Q: What does r2SCAN+rVV10 give for the reaction Ru(tmm)(CO)3 → Ru(tmm)(CO)2* + CO* (Ru(tmm)(CO)3 = tricarbonyl(trimethylenemethane)ruthenium) at a full inhibitor layer of 1-hexene (bound by BuCHCH2 → C6H11* + ½ H2; 2.7 per nm²) on bare Cu(111) (1.48 nm² cell) (remark: the inhibitors move aside, over an unknown barrier)?
A: The Bader charge of the reacting Ru atom at the transition state is 0.68 e and the Bader charge of the reacting C atom at the transition state is 0.69 e.